harmonic transition-state theory on RPBE//rev-vdW-DF2 run on adsorbed Ta(CH3)3Cl2 splitting into adsorbed Ta(CH3)2Cl2 and adsorbed CH3 on the Si-terminated (10-12) facet of TaSi2, precovered with 3.9 N(CH3)2 nm⁻², simulation cell of 1.53 nm² in the surface plane (remark: the layer rearranges into a higher form than its reference, and a lower one may exist; getting through the layer probably has a higher barrier; may be too fast, as any rise to the separated fragments isn't counted) finished: log10 of the reaction probability per collision from the gas (300 °C, if the layer doesn't block it) = -54.7
HSE06 run on zinc-blende ZnSe in F-43m, vacancy of Se next to a vacancy of Se, in its lowest form at each charge (remark: the pair may not be bound; not checked against measurements) finished: lowest principal value of the elastic dipole (positive if it expands the crystal) (charge +4, Fermi level at the valence band top) = 21.6 eV, middle principal value of the elastic dipole (positive if it expands the crystal) (charge +4, Fermi level at the valence band top) = 22.6 eV, highest principal value of the elastic dipole (positive if it expands the crystal) (charge +4, Fermi level at the valence band top) = 23.0 eV
ωB97M-V/SMD//B3LYP-D4 run on oxidation of the Zn–Se bond in the ZnSe cluster model Zn(OH)(H2O)2-SeH by H2O2 in aqueous solution, with 3 extra water molecules treated explicitly, 1 mol L⁻¹ etchant, oxidation via a multistep mechanism (remark: this method missed its lab check; probably too high, as this functional overestimates saddles with a long O-O bond; includes the metal's uptake of water; the metal may hold too few waters) finished: Gibbs energy of the second transition state relative to the separated reactants (Se-O forms, Zn-Se breaks, O-O breaks and H transfer, 25 °C) = 112.5 kJ/mol
DD-PBE0 on HSE06 geometries run on α-Al2O3 in R-3c, Si-Zn pair (Si_Al–Zn_Al), spin-1/2 center with charge -1 and roughly C1 symmetry (remark: this charge is never the stable one) finished: net spin on all the Al atoms = 0.03 electrons, net spin on all the O atoms = 0.45 electrons, net spin on all the Si atoms = 0.52 electrons, net spin on all the Zn atoms = 0.00 electrons
transition-state theory on rev-vdW-DF2//r2SCAN+rVV10 run on α-cristobalite SiO2(101) with 4.9 single silanols per nm², reaction O-AlMe(OiPr)* + H2O2 → O-Al(OMe)(OiPr)* + H2O (oxidant's insertion; following O-H* + AlMe2(OiPr) → O-AlMe(OiPr)* + CH4; the grafted Al is bonded to one O and one OH of the surface), 1.63 nm² cell (remark: not checked against measurements) finished: log10 of the rate constant of crossing the barrier in s⁻¹ (from the adsorbed state, 300 °C) = 4.2, log10 of the rate constant of crossing the barrier in s⁻¹ (from the adsorbed state, 400 °C) = 5.8
optB86b-vdW on r2SCAN geometries run on TiSi2 in Cmcm, Mo on Si's site, the lowest of the inequivalent sites, rich limits set by the pure elements or spontaneous vacancies, ignoring other compounds (remark: not checked against measurements) finished: solution energy (Ti-rich, Mo from bulk Mo) = 0.51 eV, solution energy (Si-rich, Mo from bulk Mo) = 1.35 eV
RPBE on r2SCAN geometries run on Ni2Al3 in P-3m1, dissolved W, rich limits set by the pure elements or spontaneous vacancies, ignoring other compounds (remark: the same calculation in r2SCAN missed its lab check) finished: equilibrium activation energy of diffusion by Al vacancies, from its most stable site (Ni-rich) = 2.68 eV, equilibrium activation energy of diffusion by Al vacancies, from its most stable site (Al-rich) = 4.05 eV
r2SCAN+rVV10//rev-vdW-DF2 run on CH3CH(CH3)OH(ads) → CH3CH(CH3)O(ads) + H(ads) on Rh(111) at a F precoverage of 9.9 nm⁻², simulation cell of 1.01 nm² in the surface plane (remark: the same calculation in rev-vdW-DF2 missed its lab check on clean surfaces' barriers; the slab's lower magnetic state isn't used) finished: activation barrier from the adsorbed reactant = 1.90 eV, energy of the transition state less that on the clean surface, both relative to the gas = 0.22 eV
PBE0-D3(BJ)//ωB97X-D3(BJ) run on homogeneous gas reaction in which Pt(CH3)F5 and Al(CH3)3 swap ligands to yield Pt(CH3)2F4 and Al(CH3)2F (remark: not checked against measurements; a species has a lower, rearranged form; strong spin-orbit coupling is left out; a species is a high-lying triplet, not what would really form) finished: reaction enthalpy at 298 K = -376.2 kJ/mol
RPBE run on substitutional Cu on an Si site at the coincidence interface between tetragonal MoSi2(110) and Si-terminated cubic 3C-SiC(111), interfacial solute density of one atom per 0.71 nm², 4:9 surface cells in coincidence at 0.1°, SiC side strained by -2% and -2.3% (remark: the same calculation in r2SCAN missed its lab check; an idealized interface, with no sites tried inside the SiC) finished: Rice-Wang change in the work of separation per solute atom (negative if embrittling) (solute on the MoSi2 fracture surface) = -0.69 eV
HSE06 run on m-phase ZrO2 (P21/c) containing germanium at 6.25% and tin at 6.25% of all cations, stress-free, Zr28Ge2Sn2O64 SQS supercell, one configuration (remark: not checked against measurements) finished: shortest edge of the pseudocubic cell = 5.125 Å, middle edge of the pseudocubic cell = 5.129 Å, longest edge of the pseudocubic cell = 5.370 Å
RPBE//rev-vdW-DF2 run on reaction Ni(tmeda)Cl2* → Ni(CH3N(CH3)CH2CHN(CH3)CH3)Cl2* + H* on Ni/Si-terminated NiSi(010) (axes b < a < c), tmeda: tetramethylethylenediamine (remark: this method puts whole depositions too far uphill; may be bound too weakly, as this method favours another spin; may include a sideways shift of the top layer, which this method favours) finished: reaction energy (each species adsorbed separately) = 0.53 eV
B3LYP-D4/C-PCM with 12 explicit outer waters run on [Hf(C6H10NO4)(OH)(H2O)2](aq), capped trigonal prismatic, singlet, ligand bound by 2 alcohol O, 1 amine N and 1 carboxyl O; ligand, in any protonation state: bicinate finished: number of hydrogen bonds accepted from the outer waters = 6
DD-PBE0 on HSE06 geometries run on 4H-CSi, F-Si pair (F_C–Si_C), 4H polytype, charge 0, spin 1/2, on the quasi-cubic site of C and the quasi-cubic site of C, about C1 symmetry, nucleus: C with 4 Si at 1.86 to 1.89 Å, 4.98 Å from the atom with the most spin finished: isotropic ¹³C hyperfine coupling a = 25.6 MHz, axial ¹³C hyperfine coupling b (A∥ = a + 2b) = 1.97 MHz, net spin on the atom (in its Voronoi cell) = 0.022 electrons
ωB97M-V//ωB97X-D3(BJ) run on bimolecular gas-phase abstraction step NH2 + Al(C2H5)3 → NH3 + Al(C2H4)(C2H5)2 finished: Eckart tunneling factor at the highest transition state (100 °C) = 1, Eckart tunneling factor at the highest transition state (200 °C) = 1, Eckart tunneling factor at the highest transition state (300 °C) = 1, Eckart tunneling factor at the highest transition state (400 °C) = 1
r2SCAN+rVV10 run on La-substituted polar orthorhombic ZrO2 with La on 6.25% of cation sites and 1.56% of the O sites vacant to compensate it, in-plane cell vectors of the polar phase's (001) plane scaled by -2% biaxial strain, own orientation of lowest energy, one special quasi-random Zr30La2O63 cell finished: effective coordination number of La = 6.5, mean bond length of La = 2.395 Å, effective coordination number of Zr = 6.6, mean bond length of Zr = 2.142 Å, effective coordination number of O = 3.3, mean bond length of O = 2.146 Å
r2SCAN+rVV10 run on clean Ge(111)-2×2 with adatoms, reaction GeH3C4H9(g) → GeH2C4H9* + H* (dissociative adsorption; GeH2C4H9 goes to the Ge adatom and H to the Ge rest atom) at an adatom and the nearest rest atom (bare Ge and bare Ge), 1.66 nm² cell finished: length of the new Ge-Ge bond in the product = 2.45 Å, length of the new H-Ge bond in the product = 1.54 Å
HSE06 on r2SCAN geometries run on amorphous In-Ga oxide (In:Ga = 3:1), O atom (bonded to 2 In and 1 Ga; 3.91 Å from the defect) at an O vacancy (charge 0; the missing O was bonded to 2 In and 1 Ga; nearest metals In at 1.6 Å, Ga at 1.6 Å, In at 2.3 Å, In at 3.2 Å and Ga at 3.5 Å) (remark: such values missed their lab check; a learned potential made the glass) finished: quadrupole coupling C_Q of ¹⁷O = 6.07 MHz
r2SCAN+rVV10 run on Si(110) with a full layer of H, one on each top Si atom, etch step (*Si)(*SiH)Si(OH)2 + OH(g) → Si-O-Si, with the radical bridging the two atoms whose bond has parted (OH• breaking the Si-Si chain bond; once the site has reacted with 1 H2O), lateral cell area of 1.25 nm² finished: length of the new Si-O bond in the product = 1.77 Å
PBEsol on r2SCAN geometries run on NV2 in P-31m, Ag diffusion by exchange with a vacancy, substitutional on the V site, paired with a V vacancy, chemical potentials limited by the elemental phases or spontaneous vacancy formation, competing compounds neglected (remark: the same calculation in r2SCAN missed its lab check; diffusion in real samples may be far faster) finished: activation energy of diffusion with equilibrium vacancies (V-rich) = 5.30 eV, activation energy of diffusion with equilibrium vacancies (N-rich) = 3.61 eV
DD-PBE0 on HSE06 geometries run on monoclinic O2Zr, Ge-Sc pair (Ge_Zr–Sc_Zr), charge 0, spin 1/2, about C1 symmetry, nucleus: Ge with 6 O at 1.86 to 2.02 Å, part of the defect, 1.86 Å from the atom with the most spin (remark: a lower, rearranged state exists) finished: quadrupole coupling eQVzz/h of ⁷³Ge = 6.54 MHz, net spin on the atom (in its Voronoi cell) = -0.006 electrons
HSE06 run on InGaZnO4 in P2/m, interstitial N, Ga and Zn ordered in rows, charge 0, spin 1/2, about Cs symmetry, nucleus: O with 2 Ga at 1.94 to 2.00 Å and 2 Zn at 1.96 Å, 2.59 Å from the atom with the most spin finished: principal ¹⁷O hyperfine value (smallest in size) = 1.25 MHz, principal ¹⁷O hyperfine value (middle in size) = 4.13 MHz, principal ¹⁷O hyperfine value (largest in size) = 5.10 MHz, core-polarization part of the isotropic ¹⁷O hyperfine coupling = 0.36 MHz
TASK run on Ge vacancy near the interface of pseudomorphic Ge on Si(001), Δz = 2.2 Å into Ge from interface 1, site with coordination 4 (all Ge) (remark: one site in one model; the same calculation in HSE06 missed its lab check) finished: effective correlation energy U (charge -1) = 0.31 eV
r2SCAN on r2SCAN+rVV10 geometries run on glassy La2Si2O7, one H2 molecule (remark: not checked against measurements; a learned potential made the glass; in some cells a lower path may be missing, or the barrier is only a lower bound for its path, or a structure isn't fully relaxed, or the top is approximate, as no saddle converged) finished: barrier to permeation (highest point of the easiest path through the glass, relative to the free gas, median over 5 cells) = 1.08 eV, barrier to diffusion (highest point of the easiest path through the glass, relative to the lowest site, median over 5 cells) = 1.10 eV